## MoPdTe4 [No. 14]
HSE06 hybrid DFT results
heat of formation: -0.2 eV/atom

## HfTiZr2Pt2Si6 [Cm]
r2SCAN meta-GGA results
remark: doubtful: it includes the strain energy of another functional's geometry
heat of formation: -0.6 eV/atom

## SrAg2 [No. 191]
PET-OMat-S (machine-learned potential) results
heat of formation: -0.3 eV/atom

## PbCd2SeTe2 [Cm]
optB86b-vdW results
remark: doubtful: it includes the strain energy of another functional's geometry
heat of formation: -0.3 eV/atom

## Ir3Cu7 [No. 8]
vdW-DF-C09 results
remark: doubtful: it includes the strain energy of another functional's geometry
heat of formation: 0.1 eV/atom

## Sr2Pt3Ag4 [No. 69]
DFT (PBEsol) results
heat of formation: -0.4 eV/atom

## AuInSe2 [No. 166]
HSE06 hybrid DFT results
heat of formation: -0.4 eV/atom

## Sc2S2Te [No. 164]
PET-OMat-S (machine-learned potential) results
heat of formation: -1.6 eV/atom

## Ti2Nb2WRu3 [P4mm]
rev-vdW-DF2 results
remark: doubtful: it includes the strain energy of another functional's geometry
heat of formation: -0.4 eV/atom

## Ba2InSnAs [No. 11]
PBEsol+D3(BJ) results
remark: doubtful: it includes the strain energy of another functional's geometry
heat of formation: -0.9 eV/atom

## CaCo3V4O12 [No. 204]
DFT (PBEsol) results
remark: doubtful
heat of formation: -2.0 eV/atom

## Ni3AlAg2Cu9 [No. 8]
HSE06 hybrid DFT results
remark: doubtful: it includes the strain energy of another functional's geometry
heat of formation: 0.0 eV/atom